First-principles data

Within WC, a Cd atom occupying an Al lattice site (site 2 of 3) in NbTaAl6 (space group No. 65) (site fraction 1/24) is found to have an electronic density of states near the Fermi level (within about 0.4 eV) of 0.214 states/eV per atom. Within SCAN, a C atom occupying a N lattice site (next to 1 Ge) in CdGeN2 (space group No. 156) (dopant: C, 25%) is found to have an electronic density of states near the Fermi level (within about 0.4 eV) of 0.206 states/eV per atom. LaIr3 (space group No. 166) was studied in r2SCAN, where its electronic density of states near the Fermi level (within about 0.4 eV) equals 0.821 states/eV per atom. TiB (space group No. 62) was studied in PBEsol, where its electronic density of states near the Fermi level (within about 0.4 eV) equals 0.533 states/eV per atom. Pb substituting for In in Al3In (space group R-3m) (under -1.5% of biaxial strain in the (111) plane, 1 in 9) was studied in r2SCAN+rVV10, where its electronic density of states near the Fermi level (within about 0.4 eV) equals 0.402 states/eV per atom. Within rev-vdW-DF2, Ge2SbGaTe5 (space group No. 156) is found to have an electronic density of states near the Fermi level (within about 0.4 eV) of 0.339 states/eV per atom. Within WC, a W atom occupying a Ti lattice site (site 2 of 2) in HfTiN2 (space group No. 10) (site fraction 1/6) is found to have an electronic density of states near the Fermi level (within about 0.4 eV) of 0.408 states/eV per atom. A Mn atom occupying a W lattice site in WMoSi4 (space group No. 74) (dopant: Mn, 16.7%) was studied in PBEsol, where its electronic density of states near the Fermi level (within about 0.4 eV) equals 0.161 states/eV per atom. An Al atom occupying a Si lattice site (next to 4 Si) in Si3C (space group No. 115) (dopant: Al, 8.33%) was studied in r2SCAN, where its electronic density of states near the Fermi level (within about 0.4 eV) equals 0.163 states/eV per atom. An As atom occupying a S lattice site (next to 4 Cd and 2 Sn) in Cd3SnS4 (space group No. 65) (dopant: As, 12.5%) was studied in PBEsol (remark: doubtful: the average over energy may be far from the value at the Fermi level itself, and can even change the other way), where its electronic density of states near the Fermi level (within about 0.4 eV) equals 0.178 states/eV per atom. HfZrN2 (space group No. 187) was studied in PBE, where its electronic density of states near the Fermi level (within about 0.4 eV) equals 0.263 states/eV per atom. A Zn atom occupying an Al lattice site in CsCl-type NiAl (site fraction 1/16) was studied in PBEsol, where its electronic density of states near the Fermi level (within about 0.4 eV) equals 0.440 states/eV per atom. W2V2S7Te (space group P3m1) was studied in LDA, where its electronic density of states near the Fermi level (within about 0.4 eV) equals 0.459 states/eV per atom, its maximum atom-resolved spin moment equals 0.000 μ_B and its electron spin polarization in an energy window around EF equals -1.98 %. Within r2SCAN, Nb2WTaMo (space group No. 38) is found to have an electronic density of states near the Fermi level (within about 0.4 eV) of 0.750 states/eV per atom and an energy relative to the composition-weighted average of Nb2WMo2 and Nb2WTa2 in their Fmm2 forms of -65 meV atom⁻¹. Within PBEsol, a neutral vacancy on the Ti sublattice (site 1 of 2) in Ti3VO8 (space group No. 65) (supercell size: 24 atoms) (remark: doubtful) is found to have an electronic density of states near the Fermi level (within about 0.4 eV) of 0.313 states/eV per atom and an electron spin polarization in an energy window around EF of -26.80 %. The neutral H interstitial in rock-salt InN (space group No. 225) (supercell size: 32 atoms) was studied in PBE+D3(BJ), where its electronic density of states near the Fermi level (within about 0.4 eV) equals 0.053 states/eV per atom. Within r2SCAN, B1 TaC is found to have an electronic density of states near the Fermi level (within about 0.4 eV) of 0.295 states/eV per atom. Within PBE, ZrGa3 (space group No. 12) is found to have an electronic density of states near the Fermi level (within about 0.4 eV) of 0.248 states/eV per atom. A neutral vacancy on the S sublattice (next to 1 Mo and 2 Ta) in Ta2WMoS8 (space group No. 25) (supercell size: 24 atoms) was studied in r2SCAN+D3(BJ), where its electronic density of states near the Fermi level (within about 0.4 eV) equals 0.327 states/eV per atom. A neutral vacancy on the Ag sublattice in AgAu7 (space group No. 225) (supercell size: 32 atoms) was studied in r2SCAN+D3(BJ), where its electronic density of states near the Fermi level (within about 0.4 eV) equals 0.267 states/eV per atom. Within LDA, a neutral vacancy on the Te sublattice in HfTe2 (space group No. 164) (supercell size: 27 atoms) is found to have an electronic density of states near the Fermi level (within about 0.4 eV) of 0.371 states/eV per atom. A Cl atom occupying a S lattice site (site 4 of 5) in Nb4S5Se3 (space group No. 156) (dopant: Cl, 6.67%) was studied in r2SCAN+D3(BJ) (remark: doubtful: the average over energy may be far from the value at the Fermi level itself, and can even change the other way), where its electronic density of states near the Fermi level (within about 0.4 eV) equals 0.648 states/eV per atom. Within AM05, a neutral vacancy on the Si sublattice (site 3 of 6) in Si2CGe (space group No. 156) (supercell size: 36 atoms) is found to have an electronic density of states near the Fermi level (within about 0.4 eV) of 0.205 states/eV per atom. Within r2SCAN, a W atom occupying a Ti lattice site in Ti2AlN (space group No. 194) (site fraction 1/16) is found to have an electronic density of states near the Fermi level (within about 0.4 eV) of 0.410 states/eV per atom. Within r2SCAN, a neutral vacancy on the N sublattice (next to 2 Hf and 4 Zr) in HfZr2N3 (space group No. 11) (supercell size: 24 atoms) is found to have an electronic density of states near the Fermi level (within about 0.4 eV) of 0.330 states/eV per atom. Within PBE, a neutral vacancy on the C sublattice (site 2 of 2) in Ge5SiC2 (space group No. 156) (supercell size: 32 atoms) is found to have an electronic density of states near the Fermi level (within about 0.4 eV) of 0.197 states/eV per atom. Within r2SCAN+SOC, MoWGe2Si2 (space group No. 109) is found to have an electronic density of states near the Fermi level (within about 0.4 eV) of 0.140 states/eV per atom. AgAl3 (space group No. 65) was studied in r2SCAN+rVV10, where its electronic density of states near the Fermi level (within about 0.4 eV) equals 0.344 states/eV per atom. Within GFN1-xTB (tight binding), Ga at a substitutional site in Ge-I (site fraction 1/32) is found to have an electronic density of states near the Fermi level (within about 0.4 eV) of 0.187 states/eV per atom. Within r2SCAN, a neutral N vacancy (site 1 of 6) in Ta5NbN6 (space group Pm) (24-atom cell) is found to have an electronic density of states near the Fermi level (within about 0.4 eV) of 0.216 states/eV per atom. Within PBE, a N atom occupying a C lattice site (3-fold site) in TiAl3C3 (space group No. 194) (site fraction 1/18) is found to have an electronic density of states near the Fermi level (within about 0.4 eV) of 0.233 states/eV per atom. A Hf atom occupying a Cr lattice site in fluorite-type CrH2 (site fraction 1/8) was studied in AM05 (remark: not the ground state), where its electronic density of states near the Fermi level (within about 0.4 eV) equals 0.592 states/eV per atom, its electron spin polarization in an energy window around EF equals 14.18 % and its maximum atom-resolved spin moment equals 1.295 μ_B.